compound  symmetry  method  cell volume per atom [A^3/atom]
tetragonal PbRa3O5  I4/mcm  r2SCAN meta-GGA  20.4
monoclinic Sr2SiO6C  P2_1  r2SCAN meta-GGA  13.8